Computed values

HfSSe (C2/m), two-dimensional structure, 3-layer stack
functional: DFT-PBEsol
calculated smallest direct gap: 0.590 eV

VNbSe4 (P2/m), two-dimensional structure, layer count 1
functional: PBE+D3(BJ)
largest spin moment on one atom: 0.989 μB

ZrTaW2Si8 (C222)
functional: DFT-PBE
remark: doubtful: it includes the strain energy of another functional's geometry
energy of formation: -0.34 eV/atom

LiSi2N3(1 1 0) surface (Cmc21), film thickness 4.6 Å
functional: PBE+D3(BJ)
remark: doubtful: it includes the strain energy of another functional's geometry
surface energy: 2.14 J/m2